clean a-InGaZnO4 slab, surface Zn atom (bonded to 2 O, and to Ru of the adsorbate; 0.9 Å below the adsorbate-free surface's top heavy atom) beside intact adsorbed Ru(EtCp)2, adsorbed at a surface density of 0.86 × 10¹⁴ per cm² by r2SCAN on r2SCAN+rVV10 geometries (remark: one small patch, and a learned potential made the glass; a bond of the surface opens) → ground-state QTAIM charge of Zn 1.08 e, Zn Bader charge (core-hole state, incl. hole charge) 1.55 e
single Zn atom on free-standing graphene with a six-atom vacancy (one ring removed) whose 6 edge atoms are substituted by N, adsorbed state, relaxed by r2SCAN+rVV10 → QB(Zn) 1.23 e, Hirshfeld atomic spin moment, Zn 0.00 μB, total magnetic moment 0 μB, shortest Zn–N distance d_min 1.96 angstrom
interstitially incorporated Zn in amorphous In2O3, q = +2 e, averaged over the simulation cells by r2SCAN (remark: a learned potential made the glass) → QTAIM charge of Zn at the transition state of migration 1.27 e, net spin moment at the transition state of migration 0 μB, Zn nearest-neighbor distance at the top of the migration barrier 1.90 angstrom, saddle-point strain energy of the amorphous network during migration 3.82 eV
interstitially incorporated Zn in amorphous LaAlO3, charge state 0, averaged over the lowest-energy site in each cell by r2SCAN (remark: a learned potential made the glass) → QB(Zn) 0.17 e, total magnetic moment 0 μB
TiN (space group Fm-3m, no. 225), Zn interstitial (Zn_i) by r2SCAN → net Bader charge of zinc 0.84 e, μ(Zn) 0.0 μB, relaxation volume 19.0 Å³, closest Zn-N contact 1.90 angstrom, closest Zn-Ti contact 2.24 angstrom
hydroxylated wurtzite ZnO(0001), with 5.6 bridging OH per nm², surface Zn atom (bonded to 4 O; 1.2 Å below the adsorbate-free surface's top heavy atom; one of 2 alike) beside the adsorbed product of the step O-H* + ZnEt2 → O-ZnEt* + C2H6, coverage 0.92 per nm² by r2SCAN on r2SCAN+rVV10 geometries (remark: the slab has an unscreened polarization field; the product may have lower forms) → ground-state QTAIM charge of Zn 1.28 e, Zn Bader charge (core-hole state, incl. hole charge) 1.83 e, full span of initial-state Zn 2p3/2 XPS shifts within the set of like atoms (highest − lowest) 0.30 eV
rutile SnO2, O vacancy defect next to Zn incorporated on the Sn sublattice (VO–ZnSn), charge 0, atom: Zn with 5 O at 1.96 to 2.10 Å, part of the defect by r2SCAN → Zn Bader charge q (ground state) 1.38 e
CdS (space group P63mc, no. 186), Zn substituting for Cd at the I2 intrinsic stacking fault on (0001), q = 0 by r2SCAN → Bader charge on Zn at the site closest to the fault plane 0.98 e, nearest-neighbour distance of Zn at the site closest to the fault plane 2.37 angstrom, net atomic charge of Zn from Bader analysis, far from the fault 0.99 e, nearest-neighbor distance of Zn far from the fault 2.369 angstrom, relaxation volume Ω_rel in the bulk-like region distant from the fault -13.1 Å³
HfN (space group Fm-3m, no. 225), vacancy-assisted Zn migration, occupying the N lattice site, associated with a missing N atom by r2SCAN → Bader charge of Zn in the lowest-energy configuration -1.74 e, local magnetic moment on Zn in the most stable configuration 0.0 μB, relaxation volume Ω_rel of the lowest-energy state 12.1 Å³, closest Zn-Hf contact in the lowest-energy structure 2.40 angstrom
interstitially incorporated Zn in amorphous TiN, relaxed from the largest voids, site-averaged by r2SCAN (remark: a learned potential made the glass) → QB(Zn) at the TS of the lowest-Ea hop 0.42 e, volume assigned to zinc by Bader partitioning at the transition state of the lowest-activation-energy hop 13.0 Å³, magnetic moment of Zn at the easiest hop's saddle 0.0 μB, distance from Zn to its nearest atom at the easiest hop's saddle 2.04 angstrom
TaSi2 (space group P6222, no. 180), Zn incorporated on the Si sublattice (ZnSi) by r2SCAN → net Bader charge of zinc -0.10 e, μ(Zn) 0.0 μB, relaxation volume 2.5 Å³, closest Zn-Si contact 2.54 angstrom, closest Zn-Ta contact 2.66 angstrom
Al3Sc (space group Pm-3m, no. 221), vacancy-assisted Zn migration, occupying the Al lattice site, associated with a missing Al atom by r2SCAN → Bader charge on Zn at the saddle point -0.79 e, m_Zn at the TS 0.0 μB, relaxation volume at the saddle point 1.5 Å³, shortest Zn–Al separation in the transition-state geometry 2.83 angstrom, shortest Zn–Sc separation in the transition-state geometry 2.89 angstrom
clean Ir(111) surface, Zn atom (bonded to 3 Ir of the surface) of the adsorbed product of the step ZnEt* → Zn* + Et* (earlier: ZnEt2 dissociates at its bond to Et), adsorbed at a surface density of 0.98 × 10¹⁴ per cm² by r2SCAN on r2SCAN+rVV10 geometries (remark: the product may have lower forms) → ground-state QTAIM charge of Zn 0.43 e, Zn Bader charge (core-hole state, incl. hole charge) 0.59 e, Bader electron gain ΔN of the adsorbate in response to core ionization (overestimates the transferred charge) 0.82
one Zn atom on a freestanding ML h-BN membrane with a single N-site vacancy (V_N), adatom site after deposition from below by r2SCAN+rVV10 → QB(Zn) 0.06 e, Hirshfeld atomic spin moment, Zn 0.53 μB, total magnetic moment 1 μB, shortest Zn–B distance d_min 2.22 angstrom
TiAl3 (space group I4/mmm), Zn migration by the vacancy mechanism, on Al's site, paired with a vacancy of Al by r2SCAN → Bader charge on Zn at the saddle point -0.84 e, m_Zn at the TS 0.0 μB, relaxation volume at the saddle point -1.9 Å³, shortest Zn–Al separation in the transition-state geometry 2.64 angstrom, shortest Zn–Ti separation in the transition-state geometry 2.86 angstrom
an extra Zn atom in porous organosilicate glass (SiCOH) with two methyl groups to three Si, charge 0, mean over cells by r2SCAN (remark: the glass is a bond-switching model) → Bader charge of Zn in the initial state of the migration 0.05 e, net spin moment at the initial site of the migration path 0 μB, distance between Zn and the closest neighboring atom in the initial configuration for migration 3.29 angstrom, host strain energy at the start of the migration path 0.00 eV
CdTe (space group F-43m, no. 216), Zn substituting for Cd at an intrinsic stacking fault (ISF) on (111), q = 0 by r2SCAN → Bader charge on Zn at the site closest to the fault plane 0.64 e, nearest-neighbour distance of Zn at the site closest to the fault plane 2.684 angstrom, net atomic charge of Zn from Bader analysis, far from the fault 0.63 e, nearest-neighbor distance of Zn far from the fault 2.682 angstrom, relaxation volume Ω_rel in the bulk-like region distant from the fault -14.7 Å³
TiAlN2 (space group I41/amd, no. 141), vacancy-assisted Zn migration, alloy with ordered site occupancy, diffusing atom at a N lattice site, forming a pair with a missing N atom by r2SCAN → Bader charge of Zn in the lowest-energy configuration -1.93 e, local magnetic moment on Zn in the most stable configuration 0.0 μB, relaxation volume Ω_rel of the lowest-energy state 13.0 Å³, closest Zn-Al contact in the lowest-energy structure 2.16 angstrom, closest Zn-Ti contact in the lowest-energy structure 2.28 angstrom
an extra Zn atom in amorphous SiO2 of ordinary density, built by bond switching, charge 0, mean over cells by r2SCAN (remark: the glass is a bond-switching model) → Bader charge of Zn in the initial state of the migration 0.08 e, net spin moment at the initial site of the migration path 0 μB, distance between Zn and the closest neighboring atom in the initial configuration for migration 3.22 angstrom, host strain energy at the start of the migration path 0.01 eV
Pt (space group Fm-3m, no. 225), Zn substituting for Pt at the unstable stacking fault for 1/6[11-2] slip on (111) by r2SCAN → Bader charge on Zn at the site closest to the fault plane 0.80 e, nearest-neighbour distance of Zn at the site closest to the fault plane 2.731 angstrom, net atomic charge of Zn from Bader analysis, far from the fault 0.81 e, nearest-neighbor distance of Zn far from the fault 2.746 angstrom, relaxation volume Ω_rel in the bulk-like region distant from the fault -2.0 Å³
individual Zn atom on a free-standing 1H-MoS2 membrane with a hole of one Mo atom and the six S atoms bonded to it, adsorbed state, relaxed by r2SCAN+rVV10 → QB(Zn) -0.08 e, Hirshfeld atomic spin moment, Zn 0.00 μB, total magnetic moment 0 μB, shortest Zn–Mo distance d_min 2.99 angstrom